Relaxed structures from a DFT study of B on Mg's site in MgZnSe2 (P-4m2)

They can include metastable forms and reference structures, such as a clean host or a free molecule. Learned potentials proposed many of the starting structures, and made any amorphous part.

A periodic cell (BMg11Se24Zn12, charge +1), relaxed in r2SCAN+rVV10 with forces of up to 0.17 eV/Å left:
48
Lattice="-4.0806 -8.1612 -5.8158 4.0806 -8.1612 5.8158 -8.1612 4.0806 5.8158" pbc="T T T"
B -4.083 -8.157 -5.81
Zn -6.144 -6.204 -2.983
Se -6.149 -4.151 -1.586
Se -2.069 -4.179 -1.583
Se -2.056 -12.143 -1.539
Se -6.096 -8.177 -1.536
Se -2.047 -8.167 -1.494
Mg -4.092 -12.192 0.019
Mg -8.19 -4.113 -0.007
Mg -4.111 -4.13 -0.035
Mg -4.093 -8.202 0.061
Se 0.008 -1.725 1.234
Se -0.012 -14.6 1.255
Se -8.116 -6.138 1.514
Se -4.042 -6.132 1.544
Se -8.129 -2.058 1.487
Se -4.091 -2.067 1.478
Se -4.126 -10.225 1.647
Se 0.06 -10.217 1.596
Se 0.099 -6.097 1.581
Zn -10.18 -6.024 2.825
Zn -10.194 -2.153 2.807
Zn -2.025 -1.958 2.792
Zn -2.016 -10.2 2.938
Zn -6.082 -6.12 2.928
Zn -1.984 -6.103 2.908
Zn -6.109 -2.061 2.907
Zn -6.186 -10.191 3.04
Se -1.978 -3.997 4.206
Se -1.927 -8.142 4.308
Se -6.105 -4.081 4.305
Se -6.114 -0.026 4.314
Se -6.08 -8.134 4.358
Se -6.445 -12.243 4.584
Se 2.36 -8.157 4.577
Mg -8.158 -8.176 5.81
Mg -3.992 -8.142 5.829
Mg -4.02 -4.049 5.769
Mg -8.182 0.013 5.784
Mg -4.061 -0.024 5.822
Mg 0.076 -8.115 5.902
Mg -8.13 -4.081 5.856
Se -4.071 -6.078 7.342
Se -0.092 -6.054 7.404
Se -4.05 -2.056 7.374
Zn -6.036 -6.134 8.81
Zn -2.14 -6.114 8.836
Zn -6.019 -2.012 8.829

A periodic cell (BMg11Se24Zn12, charge -1), relaxed in r2SCAN+rVV10 with forces of up to 0.13 eV/Å left:
48
Lattice="-4.0806 -8.1612 -5.8158 4.0806 -8.1612 5.8158 -8.1612 4.0806 5.8158" pbc="T T T"
Zn -6.146 -6.124 -2.942
Se -2.096 -4.073 -1.552
Se -2.036 -12.261 -1.534
Se -6.097 -8.162 -1.541
Se -1.996 -8.169 -1.462
Se -6.331 -4.13 -1.47
Mg -4.189 -4.077 -0.072
Mg -8.141 -8.162 -0.012
Mg -4.071 -8.186 0.02
Mg 0.038 -8.18 0.059
Mg -8.655 -4.092 0.259
B -11.034 -4.047 0.839
Se 0.085 -14.549 1.447
Se 0.148 -1.748 1.405
Se -0.06 -10.301 1.512
Se -4.149 -10.235 1.547
Se -4.073 -6.106 1.499
Se 0.019 -6.028 1.459
Se -4.062 -2.021 1.468
Se -8.075 -6.193 1.575
Se -8.063 -1.992 1.556
Zn -2.007 -6.107 2.84
Zn -1.977 -1.946 2.77
Zn -6.206 -10.251 2.944
Zn -2.097 -10.286 2.937
Zn 1.973 -10.117 2.938
Zn 2.012 -6.202 2.936
Zn -10.129 -6.097 2.912
Zn -6.057 -6.129 2.946
Zn -10.134 -2.092 2.884
Zn -6.043 -2.018 2.924
Se -2.034 -8.155 4.223
Se -1.997 -4.021 4.179
Se -6.098 -8.191 4.303
Se 2.112 -8.158 4.327
Se -6.091 -4.073 4.308
Se -6.106 0.036 4.291
Se -6.446 -12.251 4.35
Mg 0.04 -8.131 5.727
Mg -8.151 -8.306 5.805
Mg -4.037 -8.166 5.799
Mg -4.01 -4.074 5.779
Mg -0.003 -4.079 5.787
Mg -8.186 0.153 5.76
Se -4.137 -6.119 7.294
Se -0.061 -6.11 7.326
Se -4.111 -2.042 7.303
Zn -2.129 -6.078 8.721

A periodic cell (BMg11Se24Zn12, net moment 1 μB), relaxed in r2SCAN+rVV10 with forces of up to 0.13 eV/Å left:
48
Lattice="-4.0806 -8.1612 -5.8158 4.0806 -8.1612 5.8158 -8.1612 4.0806 5.8158" pbc="T T T"
Zn -6.161 -6.21 -2.996
Se -6.159 -4.15 -1.594
Se -2.062 -4.081 -1.586
Se -2.067 -12.248 -1.533
Se -6.104 -8.173 -1.529
Se -2.026 -8.175 -1.477
Mg -4.104 -4.093 -0.056
Mg -0.018 -12.357 -0.022
Mg -8.14 -8.183 0.024
Mg -4.084 -8.202 0.048
Mg 0.028 -8.162 0.04
Mg -8.191 -4.107 0.028
B -11.42 -4.078 0.577
Se 0.11 -14.586 1.393
Se 0.145 -1.75 1.371
Se -0.041 -10.276 1.502
Se -8.112 -6.145 1.546
Se -4.087 -6.112 1.507
Se -0.008 -6.033 1.48
Se -8.101 -2.051 1.528
Se -4.063 -2.024 1.454
Se -4.188 -10.239 1.614
Zn -2.008 -1.941 2.784
Zn -2.073 -10.215 2.897
Zn 1.974 -10.096 2.946
Zn 1.985 -6.2 2.946
Zn -10.14 -6.105 2.925
Zn -6.087 -6.111 2.937
Zn -2.036 -6.103 2.87
Zn -10.144 -2.092 2.906
Zn -6.058 -2.048 2.897
Zn -6.243 -10.193 3.024
Se -1.994 -4.003 4.18
Se -6.107 -8.141 4.342
Se -2.043 -8.148 4.255
Se -6.091 -4.069 4.31
Se -6.093 -0.011 4.299
Se 2.126 -8.145 4.351
Se -6.354 -12.245 4.582
Mg 0.038 -8.116 5.743
Mg -8.176 0.111 5.748
Mg -4.04 -8.149 5.844
Mg -4.006 -4.057 5.78
Mg -0.024 -4.058 5.815
Se -4.118 -6.085 7.335
Se -0.103 -6.093 7.364
Se -4.103 -2.058 7.362
Zn -2.162 -6.121 8.791

A periodic cell (BMg11Se24Zn12, net moment 1 μB), relaxed in r2SCAN+rVV10 with forces of up to 0.11 eV/Å left:
48
Lattice="-4.0806 -8.1612 -5.8158 4.0806 -8.1612 5.8158 -8.1612 4.0806 5.8158" pbc="T T T"
Zn -2.15 -6.074 -2.979
Zn -6.025 -6.01 -2.95
Se -2.027 -12.14 -1.586
Se -6.073 -8.104 -1.569
Se -2.038 -8.131 -1.545
Se -2.042 -4.087 -1.519
Se -6.212 -4.031 -1.482
Mg -4.058 -12.196 -0.025
Mg -4.071 -8.203 0.018
Mg -8.278 -4.076 0.033
Mg -4.111 -4.093 -0.025
Mg -0.005 -12.233 0.056
Se 0.034 -1.804 1.155
Se -0.024 -14.332 1.437
Se -8.112 -6.144 1.491
Se -4.031 -6.134 1.521
Se -8.181 -2.029 1.523
Se -4.074 -2.031 1.476
Se -4.113 -10.222 1.618
Se 0.017 -10.155 1.556
Se 0.121 -6.115 1.561
Zn -10.182 -6.002 2.791
Zn -1.989 -1.881 2.755
Zn -2.018 -10.159 2.945
Zn -6.076 -6.153 2.9
Zn -1.966 -6.075 2.88
Zn -6.12 -2.07 2.869
Zn -6.189 -10.213 2.993
Se -1.954 -3.958 4.159
Se -6.086 -0.035 4.248
Se -6.101 -8.161 4.327
Se -1.904 -8.095 4.303
Se -6.094 -4.101 4.265
Se -6.399 -12.361 4.419
Se 2.389 -8.257 4.418
Mg -4 -4.069 5.723
Mg -3.997 -8.174 5.786
Mg 0.168 -8.121 5.839
Mg -8.139 -4.064 5.802
Mg -8.125 -0.014 5.769
Mg -4.037 -0.012 5.761
Se -4.047 -6.106 7.274
Se 0.03 -6.066 7.336
Se -4.04 -2.056 7.31
Zn -6.058 -6.146 8.708
Zn -2.034 -6.149 8.689
Zn -5.986 -2.021 8.796
B -4.044 -4.482 11.273

A periodic cell (BMg11Se24Zn12, net moment 1 μB), relaxed in r2SCAN+rVV10 with forces of up to 0.21 eV/Å left:
48
Lattice="-4.0806 -8.1612 -5.8158 4.0806 -8.1612 5.8158 -8.1612 4.0806 5.8158" pbc="T T T"
Zn -2.189 -6.065 -2.903
Zn -6.056 -6.004 -2.874
Se -2.053 -12.145 -1.533
Se -6.1 -8.112 -1.52
Se -2.063 -8.133 -1.486
Se -2.06 -4.071 -1.46
Se -6.248 -4.019 -1.426
Mg -4.086 -12.205 0.023
Mg 0 -8.137 0.037
Mg -4.14 -4.092 0.02
Mg -0.034 -12.229 0.108
Mg -4.098 -8.202 0.066
Mg -8.311 -4.069 0.087
Se 0.005 -1.802 1.226
Se -0.06 -14.299 1.524
Se -8.15 -6.144 1.539
Se -4.109 -2.03 1.52
Se 0.005 -10.148 1.605
Se -4.061 -6.133 1.569
Se 0.094 -6.104 1.608
Se -8.229 -2.023 1.584
Se -4.133 -10.229 1.655
Zn -2.022 -1.895 2.806
Zn -6.115 -6.154 2.948
Zn -1.993 -6.077 2.932
Zn -10.213 -6.004 2.852
Zn -6.156 -2.065 2.912
Zn -6.204 -10.223 3.041
Zn -2.037 -10.159 2.984
Se -1.988 -3.963 4.219
Se -1.94 -8.1 4.348
Se -6.123 -4.098 4.311
Se -6.119 -0.035 4.296
Se -6.404 -12.367 4.448
Se -6.136 -8.17 4.376
Se 2.341 -8.246 4.465
B -8.145 3.766 5.554
Mg -4.033 -8.175 5.837
Mg -4.035 -4.071 5.779
Mg -8.15 0 5.826
Mg -4.067 -0.015 5.811
Mg 0.13 -8.122 5.883
Se -4.074 -6.111 7.328
Se 0.011 -6.07 7.389
Se -4.062 -2.056 7.358
Zn -2.051 -6.158 8.732
Zn -6.078 -6.134 8.768
Zn -6.011 -2.023 8.84

A periodic cell (BMg11Se24Zn12, charge -1), relaxed in r2SCAN+rVV10 with forces of up to 0.14 eV/Å left:
48
Lattice="-4.0806 -8.1612 -5.8158 4.0806 -8.1612 5.8158 -8.1612 4.0806 5.8158" pbc="T T T"
Zn -6.155 -6.394 -3.166
Se -6.056 -4.218 -1.667
Se -2.015 -12.166 -1.631
Se -2.048 -4.151 -1.616
Se -6.118 -8.2 -1.504
Se -2.027 -8.143 -1.548
Mg -8.122 -4.098 -0.177
Mg -4.098 -4.131 -0.062
Mg -4.026 -12.182 -0.042
Mg -4.067 -8.155 0.004
B -1.201 0.044 0.762
Se -0.013 -14.552 1.288
Se -8.121 -2.074 1.434
Se -0.121 -1.748 1.355
Se 0.083 -10.257 1.485
Se -3.988 -10.182 1.535
Se -8.123 -6.084 1.474
Se -3.995 -6.131 1.544
Se 0.084 -6.068 1.503
Se -4.119 -2.119 1.509
Zn -10.222 -6.006 2.759
Zn -10.187 -2.12 2.753
Zn -6.033 -10.303 2.941
Zn -1.931 -10.235 2.944
Zn -6.081 -6.132 2.884
Zn -6.146 -2.043 2.888
Zn -2.072 -2.037 2.858
Zn -1.932 -6.194 2.954
Se -1.986 -4.084 4.248
Se -6.029 -8.175 4.26
Se 2.364 -8.178 4.324
Se -6.103 -4.085 4.282
Se -6.13 0.026 4.256
Se -6.205 -12.217 4.38
Se -1.772 -8.209 4.351
Mg -8.121 -8.236 5.727
Mg -3.922 -8.169 5.739
Mg -8.132 -4.08 5.822
Mg -4.031 -4.074 5.784
Mg -4.1 0.008 5.8
Mg -8.186 0.102 5.765
Mg 0.456 -8.15 6.025
Se -4.03 -6.136 7.272
Se -0.093 -6.03 7.3
Se -3.992 -2.034 7.308
Zn -6.023 -6.129 8.706
Zn -6.008 -2.058 8.733
Zn -2.059 -5.98 8.775

A periodic cell (BMg23Se48Zn24, charge +1), relaxed in r2SCAN+rVV10:
96
Lattice="0 8.1612 11.6317 8.1612 -12.2419 0 8.1612 12.2419 0" pbc="T T T"
Mg 4.017 0.002 0.022
Mg 8.156 0.012 0.008
Mg 12.295 0.006 0.031
B 16.31 -0.002 0.005
Mg 4.091 4.101 0.002
Mg 8.151 4.136 0.023
Mg 12.216 4.109 0.005
Se 8.154 -10.526 1.27
Se 8.155 10.519 1.264
Se 8.151 -6.192 1.504
Se 8.156 -2.059 1.515
Se 4.093 -2.044 1.506
Se 12.217 -2.043 1.512
Se 4.087 2.048 1.509
Se 8.148 2.076 1.538
Se 12.213 2.054 1.516
Se 4.071 6.129 1.534
Se 12.231 6.135 1.539
Se 8.149 6.217 1.531
Zn 2.041 1.948 2.828
Zn 14.26 1.952 2.836
Zn 6.111 10.294 2.821
Zn 10.207 10.294 2.825
Zn 6.121 -6.135 2.899
Zn 10.185 -6.142 2.896
Zn 6.132 -2.044 2.915
Zn 10.179 -2.045 2.92
Zn 6.112 2.057 2.936
Zn 10.178 2.063 2.936
Zn 6.107 6.157 2.918
Zn 10.19 6.16 2.917
Se 1.992 4.009 4.209
Se 14.304 4.014 4.21
Se 6.134 8.252 4.229
Se 10.172 8.253 4.23
Se 6.11 -4.094 4.287
Se 10.199 -4.102 4.286
Se 2.037 -0.006 4.301
Se 6.108 -0.004 4.296
Se 10.196 -0.002 4.295
Se 14.269 -0.008 4.303
Se 6.088 4.119 4.306
Se 10.208 4.122 4.308
Mg 8.155 -4.084 5.806
Mg 8.152 0.004 5.82
Mg 4.012 4.099 5.809
Mg 8.146 4.105 5.82
Mg 12.282 4.099 5.812
Mg 16.309 4.06 5.786
Mg 4.086 8.181 5.806
Mg 8.153 8.195 5.795
Mg 12.219 8.186 5.806
Mg 8.152 12.235 5.831
Mg 4.095 -0.028 5.857
Mg 12.209 -0.033 5.856
Se 8.151 -6.124 7.337
Se 8.152 2.046 7.331
Se 12.239 2.046 7.332
Se 4.062 2.05 7.334
Se 8.153 6.157 7.335
Se 8.151 14.287 7.336
Se 8.157 -2.057 7.355
Se 4.002 6.157 7.383
Se 12.3 6.16 7.384
Se 4.015 10.161 7.424
Se 8.161 10.202 7.365
Se 12.297 10.168 7.425
Zn 6.111 2.057 8.702
Zn 10.193 2.058 8.702
Zn 6.099 6.134 8.708
Zn 10.206 6.136 8.714
Zn 6.11 10.199 8.741
Zn 6.111 14.27 8.711
Zn 10.19 14.277 8.712
Zn 6.197 -2.034 8.807
Zn 10.117 -2.036 8.81
Zn 1.95 6.127 8.795
Zn 14.347 6.119 8.793
Zn 10.208 10.204 8.751
Se 6.104 0.02 10.119
Se 10.202 0.02 10.119
Se 2.038 4.077 10.113
Se 6.116 4.089 10.086
Se 10.183 4.09 10.088
Se 14.257 4.072 10.114
Se 6.067 8.159 10.126
Se 10.247 8.161 10.129
Se 6.123 12.249 10.109
Se 10.184 12.256 10.113
Se 1.711 8.161 10.374
Se 14.593 8.16 10.373
Mg 8.152 -0.073 11.604
Mg 8.149 4.047 11.627
Mg 4.091 4.07 11.622
Mg 12.204 4.072 11.626
Mg 8.148 16.396 11.596

A periodic cell (BMg23Se48Zn24, charge -1), relaxed in r2SCAN+rVV10:
96
Lattice="0 8.1612 11.6317 8.1612 -12.2419 0 8.1612 12.2419 0" pbc="T T T"
Mg 8.14 -4.13 0.011
Mg 8.141 4.142 0.002
Mg 3.562 0.003 0.28
B 1.204 0.01 0.848
Se 8.249 -10.477 1.423
Se 8.264 10.486 1.429
Se 8.143 -6.229 1.488
Se 8.168 -2.057 1.511
Se 12.239 -2.002 1.492
Se 12.234 2.014 1.485
Se 8.17 2.069 1.506
Se 12.215 6.104 1.517
Se 4.057 6.151 1.512
Se 8.138 6.242 1.48
Se 4.135 -2.122 1.58
Se 4.141 2.128 1.577
Zn 14.302 1.96 2.813
Zn 6.157 10.309 2.806
Zn 6.107 -6.148 2.885
Zn 10.176 -6.146 2.894
Zn 6.161 -2.059 2.934
Zn 10.212 -2.033 2.884
Zn 2.078 1.982 2.884
Zn 10.209 2.045 2.884
Zn 6.165 2.085 2.93
Zn 10.166 6.143 2.89
Zn 6.107 6.173 2.885
Zn 10.244 10.237 2.912
Se 14.281 4.01 4.214
Se 6.124 8.244 4.224
Se 6.114 -4.122 4.296
Se 10.188 -4.087 4.262
Se 6.128 0.017 4.284
Se 10.206 0.006 4.28
Se 14.281 0.008 4.309
Se 2.018 4.059 4.28
Se 6.113 4.144 4.304
Se 10.171 4.092 4.276
Se 10.162 8.167 4.287
Se 2.06 -0.003 4.355
Mg 8.159 -4.091 5.822
Mg 8.163 -0.001 5.814
Mg 12.228 -0.027 5.838
Mg 4.05 4.111 5.824
Mg 8.143 4.118 5.843
Mg 12.24 4.069 5.783
Mg 16.293 4.07 5.79
Mg 4.076 8.173 5.785
Mg 8.123 8.172 5.814
Mg 12.21 8.155 5.807
Mg 8.16 12.222 5.846
Mg 4.106 -0.008 5.851
Se 8.073 -6.146 7.301
Se 8.092 -2.035 7.314
Se 8.159 2.048 7.337
Se 12.23 2.039 7.339
Se 4.084 2.055 7.346
Se 12.183 6.106 7.319
Se 8.148 14.284 7.34
Se 4.01 6.156 7.354
Se 8.06 6.156 7.376
Se 4.009 10.172 7.366
Se 8.07 10.18 7.38
Se 12.2 10.18 7.351
Zn 10.097 -2.101 8.75
Zn 6.123 2.027 8.741
Zn 10.191 2.037 8.736
Zn 10.14 6.14 8.706
Zn 1.924 6.173 8.725
Zn 10.146 10.186 8.718
Zn 6.112 14.294 8.735
Zn 10.19 14.294 8.72
Zn 6.072 -2.169 8.776
Zn 6.019 6.199 8.803
Zn 14.207 6.23 8.756
Zn 6.028 10.123 8.802
Se 6.113 -0.033 10.091
Se 10.197 -0.018 10.097
Se 2.037 4.102 10.089
Se 6.111 4.079 10.105
Se 10.177 4.091 10.102
Se 14.267 4.111 10.089
Se 10.101 8.16 10.112
Se 6.107 12.247 10.102
Se 10.184 12.245 10.099
Se 14.359 8.143 10.188
Se 1.696 8.15 10.158
Se 5.842 8.165 10.261
Mg 12.249 8.164 11.519
Mg 8.158 -0.165 11.607
Mg 4.071 4.072 11.626
Mg 12.232 4.11 11.615
Mg 8.008 8.162 11.605
Mg 12.237 12.231 11.613
Mg 4.075 12.26 11.629
Mg 8.157 16.501 11.593

A periodic cell (BMg23Se48Zn24, net moment 1 μB), relaxed in r2SCAN+rVV10:
96
Lattice="0 8.1612 11.6317 8.1612 -12.2419 0 8.1612 12.2419 0" pbc="T T T"
Mg 4.087 -4.083 0.004
Mg 8.115 0.004 0.004
Mg 4.086 4.097 0.003
Mg 8.15 4.145 0.005
Mg 3.967 0.004 0.077
B 0.845 0.007 0.596
Se 8.279 -10.493 1.396
Se 8.275 10.505 1.392
Se 8.15 -6.223 1.478
Se 4.116 -2.059 1.545
Se 8.17 -2.064 1.507
Se 12.23 -2.007 1.473
Se 12.228 2.008 1.474
Se 4.116 2.074 1.541
Se 8.163 2.073 1.512
Se 4.063 6.144 1.511
Se 12.224 6.109 1.514
Se 8.139 6.24 1.488
Zn 14.269 1.927 2.817
Zn 6.113 10.312 2.818
Zn 6.116 -6.158 2.88
Zn 10.179 -6.131 2.883
Zn 6.154 -2.054 2.923
Zn 10.209 -2.04 2.886
Zn 2.087 2.023 2.913
Zn 10.207 2.037 2.889
Zn 6.148 2.075 2.931
Zn 10.175 6.141 2.883
Zn 6.105 6.167 2.889
Zn 10.246 10.242 2.914
Se 14.305 3.992 4.2
Se 6.119 8.251 4.222
Se 6.123 -4.119 4.276
Se 10.197 -4.088 4.267
Se 2.057 0.012 4.324
Se 6.136 0.009 4.285
Se 10.205 -0.006 4.282
Se 14.275 -0.007 4.317
Se 2.023 4.078 4.279
Se 6.099 4.137 4.301
Se 10.185 4.092 4.263
Se 10.17 8.184 4.269
Mg 8.164 -4.084 5.809
Mg 4.108 0.007 5.836
Mg 8.167 -0.008 5.821
Mg 4.048 4.135 5.843
Mg 8.152 4.097 5.812
Mg 12.258 4.055 5.756
Mg 16.299 4.083 5.8
Mg 4.079 8.184 5.798
Mg 8.129 8.18 5.8
Mg 12.221 8.158 5.792
Mg 8.167 12.242 5.835
Mg 12.211 -0.048 5.855
Se 8.099 -6.118 7.33
Se 8.113 -2.051 7.341
Se 8.156 2.046 7.331
Se 12.241 2.033 7.322
Se 4.085 2.066 7.339
Se 8.095 6.141 7.335
Se 12.199 6.099 7.291
Se 12.201 10.19 7.329
Se 8.157 14.293 7.34
Se 3.989 6.181 7.4
Se 3.982 10.161 7.42
Se 8.097 10.199 7.354
Zn 6.122 2.032 8.733
Zn 10.198 2.059 8.701
Zn 6.066 6.144 8.748
Zn 10.164 6.131 8.688
Zn 14.2 6.233 8.743
Zn 10.16 10.193 8.707
Zn 6.113 14.303 8.72
Zn 10.2 14.275 8.713
Zn 6.057 -2.159 8.759
Zn 10.066 -2.04 8.804
Zn 1.905 6.128 8.777
Zn 6.064 10.192 8.758
Se 6.104 -0.035 10.076
Se 10.203 0.021 10.113
Se 2.045 4.079 10.109
Se 6.118 4.081 10.103
Se 10.185 4.092 10.086
Se 14.262 4.116 10.073
Se 10.147 8.155 10.091
Se 10.182 12.24 10.1
Se 6.114 12.259 10.102
Se 14.387 8.149 10.172
Se 6.029 8.165 10.16
Se 1.768 8.162 10.368
Mg 12.272 8.162 11.509
Mg 8.143 -0.135 11.58
Mg 8.158 4.031 11.628
Mg 12.234 4.095 11.603
Mg 12.236 12.234 11.612
Mg 8.144 16.467 11.575

A periodic cell (BMg23Se48Zn24, charge -1), relaxed in r2SCAN+rVV10:
96
Lattice="0 8.1612 11.6317 8.1612 -12.2419 0 8.1612 12.2419 0" pbc="T T T"
Mg 12.685 0.01 0.254
B 15.091 0.055 0.827
Se 8.122 -10.457 1.366
Se 8.005 10.494 1.415
Se 8.147 -6.213 1.476
Se 8.127 -2.055 1.503
Se 4.053 -1.999 1.479
Se 4.088 2.013 1.466
Se 8.132 2.077 1.501
Se 12.112 2.141 1.528
Se 4.078 6.099 1.504
Se 8.15 6.239 1.475
Se 12.237 6.157 1.506
Se 12.164 -2.119 1.565
Zn 14.212 1.797 2.723
Zn 2.028 1.95 2.802
Zn 10.126 10.317 2.789
Zn 6.118 -6.197 2.905
Zn 10.182 -6.154 2.875
Zn 6.08 -2.055 2.88
Zn 10.136 -2.065 2.927
Zn 6.098 2.032 2.882
Zn 10.127 2.097 2.939
Zn 6.123 6.123 2.886
Zn 10.185 6.178 2.877
Zn 6.053 10.188 2.914
Se 2.006 4.008 4.205
Se 14.271 3.97 4.206
Se 10.173 8.258 4.212
Se 6.11 -4.112 4.253
Se 10.178 -4.126 4.287
Se 2.027 0.006 4.302
Se 6.1 -0.01 4.275
Se 10.177 0.015 4.279
Se 6.12 4.079 4.272
Se 10.181 4.155 4.302
Se 6.127 8.14 4.296
Se 14.247 -0.044 4.35
Mg 16.287 4.063 5.743
Mg 8.133 -4.101 5.815
Mg 4.078 -0.028 5.834
Mg 8.143 -0.001 5.806
Mg 12.194 0.006 5.842
Mg 4.041 4.067 5.763
Mg 8.148 4.12 5.835
Mg 12.274 4.12 5.785
Mg 4.074 8.151 5.804
Mg 8.177 8.173 5.806
Mg 12.218 8.181 5.769
Mg 8.149 12.228 5.838
Se 8.206 -6.162 7.293
Se 8.208 -2.045 7.31
Se 4.051 2.043 7.321
Se 8.145 2.05 7.326
Se 12.22 2.078 7.327
Se 4.103 6.099 7.306
Se 12.289 6.162 7.337
Se 4.114 10.186 7.332
Se 8.145 14.294 7.322
Se 8.223 6.156 7.367
Se 8.236 10.187 7.368
Se 12.296 10.171 7.366
Zn 10.188 2.038 8.719
Zn 6.102 2.051 8.7
Zn 6.141 6.141 8.694
Zn 2.076 6.23 8.735
Zn 14.361 6.169 8.725
Zn 6.164 10.186 8.702
Zn 6.108 14.294 8.702
Zn 10.172 14.311 8.723
Zn 10.24 -2.174 8.752
Zn 6.209 -2.096 8.75
Zn 10.273 6.198 8.773
Zn 10.275 10.128 8.797
Se 6.1 -0.004 10.073
Se 10.197 -0.034 10.06
Se 2.022 4.12 10.079
Se 6.109 4.091 10.086
Se 10.181 4.089 10.09
Se 14.252 4.1 10.079
Se 6.199 8.162 10.102
Se 6.121 12.249 10.08
Se 10.18 12.255 10.081
Se 1.938 8.143 10.172
Se 10.436 8.155 10.245
Se 14.589 8.152 10.18
Mg 4.054 8.163 11.505
Mg 8.146 -0.124 11.571
Mg 8.144 4.039 11.625
Mg 4.056 4.11 11.605
Mg 12.215 4.066 11.614
Mg 8.275 8.169 11.614
Mg 4.065 12.232 11.594
Mg 8.152 12.309 11.624
Mg 12.219 12.289 11.6
Mg 8.127 16.498 11.586

A periodic cell (BMg11Se24Zn12, net moment 1 μB), relaxed in r2SCAN+rVV10 with forces of up to 0.12 eV/Å left:
48
Lattice="-4.0806 -8.1612 -5.8158 4.0806 -8.1612 5.8158 -8.1612 4.0806 5.8158" pbc="T T T"
Zn -2.099 -10.2 -2.988
Zn -6.087 -6.166 -2.969
Zn -2.118 -6.198 -2.987
Se -2.082 -4.151 -1.554
Se -2.063 -12.241 -1.541
Se -6.124 -8.191 -1.548
Se -2.069 -8.199 -1.548
Se -6.189 -4.126 -1.547
Mg -0.019 -12.316 0.023
Mg -4.1 -8.217 0.011
Mg -0.014 -8.198 0.005
Mg -8.268 -4.123 -0.03
Mg -4.134 -4.133 -0.026
Mg -0.029 -4.074 -0.016
B -0.017 -0.032 -0.007
Se -0.036 -14.552 1.321
Se -0.042 -1.84 1.316
Se -8.178 -6.163 1.505
Se -4.079 -6.16 1.53
Se 0.022 -6.139 1.544
Se -8.194 -2.084 1.51
Se -4.104 -2.089 1.506
Se -4.096 -10.237 1.58
Se 0.029 -10.239 1.567
Zn -2.033 -2.038 2.842
Zn -2.028 -10.229 2.922
Zn -6.129 -6.15 2.898
Zn -2.022 -6.144 2.918
Zn -6.149 -2.086 2.887
Zn -6.152 -10.243 2.994
Se -6.12 -8.171 4.319
Se -1.984 -8.183 4.306
Se -6.125 -4.113 4.288
Se -2.03 -4.082 4.264
Se -6.137 -0.039 4.272
Se -6.41 -12.267 4.462
Se 2.287 -8.185 4.479
Mg -4.051 -8.185 5.822
Mg 0.079 -8.186 5.83
Mg -4.067 -4.108 5.809
Mg -0.013 -4.096 5.834
Mg -4.091 -0.05 5.8
Se -4.075 -6.143 7.359
Se -0.012 -6.145 7.357
Se -4.073 -2.077 7.361
Zn -6.071 -6.125 8.79
Zn -2.062 -6.114 8.776
Zn -6.084 -2.08 8.774

A periodic cell (BMg11Se24Zn12, charge +1), relaxed in HSE06:
48
Lattice="-4.0806 -8.1612 -5.8158 4.0806 -8.1612 5.8158 -8.1612 4.0806 5.8158" pbc="T T T"
Zn -6.139 -6.203 -2.978
Se -6.153 -4.151 -1.576
Se -2.067 -4.173 -1.576
Se -2.054 -12.153 -1.531
Se -6.095 -8.175 -1.53
Se -2.043 -8.168 -1.491
Mg -4.092 -12.193 0.02
Mg -8.198 -4.11 -0.001
Mg -4.111 -4.13 -0.032
B 0.001 -0.005 0.002
Mg -4.088 -8.201 0.059
Se -0.013 -14.61 1.25
Se 0.009 -1.723 1.245
Se -8.123 -6.14 1.514
Se -4.044 -6.134 1.539
Se -8.135 -2.054 1.489
Se -4.087 -2.064 1.476
Se -4.123 -10.223 1.638
Se 0.057 -10.221 1.592
Se 0.091 -6.089 1.57
Zn -10.179 -6.03 2.836
Zn -10.197 -2.149 2.816
Zn -2.03 -1.962 2.804
Zn -2.017 -10.201 2.941
Zn -6.083 -6.117 2.925
Zn -1.986 -6.104 2.909
Zn -6.108 -2.062 2.905
Zn -6.183 -10.184 3.028
Se -1.98 -4.002 4.215
Se -1.926 -8.141 4.314
Se -6.105 -4.08 4.309
Se -6.113 -0.024 4.311
Se -6.083 -8.134 4.356
Se -6.446 -12.236 4.575
Se 2.366 -8.151 4.571
Mg -8.156 -8.179 5.811
Mg -3.995 -8.141 5.827
Mg -4.021 -4.05 5.772
Mg -8.179 0.02 5.782
Mg -4.061 -0.025 5.821
Mg 0.08 -8.116 5.899
Mg -8.13 -4.081 5.858
Se -4.068 -6.079 7.339
Se -0.083 -6.059 7.399
Se -4.05 -2.055 7.369
Zn -6.037 -6.136 8.803
Zn -2.136 -6.114 8.828
Zn -6.024 -2.009 8.816

A periodic cell (BMg11Se24Zn12, net moment 1 μB), relaxed in HSE06:
48
Lattice="-4.0806 -8.1612 -5.8158 4.0806 -8.1612 5.8158 -8.1612 4.0806 5.8158" pbc="T T T"
Zn -6.151 -6.203 -2.99
Se -6.152 -4.148 -1.574
Se -2.062 -4.071 -1.593
Se -2.067 -12.259 -1.543
Se -6.099 -8.171 -1.53
Se -2.026 -8.171 -1.465
Mg -4.093 -4.094 -0.054
Mg -0.024 -12.358 -0.027
Mg -8.136 -8.183 0.023
Mg -4.082 -8.202 0.05
Mg 0.028 -8.163 0.042
Mg -8.202 -4.106 0.025
B -11.408 -4.079 0.585
Se 0.109 -14.588 1.382
Se -4.069 -2.016 1.443
Se 0.144 -1.748 1.369
Se -0.045 -10.282 1.49
Se -8.117 -6.144 1.538
Se -4.083 -6.115 1.509
Se -0.001 -6.026 1.455
Se -8.105 -2.051 1.521
Se -4.185 -10.242 1.604
Zn -2.013 -1.947 2.786
Zn -2.072 -10.219 2.899
Zn 1.967 -10.083 2.943
Zn 1.974 -6.22 2.949
Zn -10.143 -6.101 2.93
Zn -6.091 -6.114 2.935
Zn -2.021 -6.099 2.865
Zn -10.149 -2.091 2.905
Zn -6.064 -2.046 2.9
Zn -6.244 -10.191 3.018
Se -1.992 -4.005 4.199
Se -2.052 -8.146 4.256
Se -6.093 -4.071 4.313
Se -6.096 -0.009 4.313
Se 2.147 -8.152 4.376
Se -6.108 -8.144 4.352
Se -6.366 -12.243 4.582
Mg 0.04 -8.113 5.729
Mg -8.183 0.118 5.742
Mg -4.041 -8.148 5.848
Mg -4.012 -4.055 5.787
Mg -0.014 -4.066 5.816
Se -4.117 -6.084 7.338
Se -0.092 -6.102 7.361
Se -4.117 -2.053 7.362
Zn -2.154 -6.121 8.794
